DFT results

r²SCAN gives Y2IrAu3Al4 in P-4m2 a DOS at EF with SOC of 0.48 per eV per atom.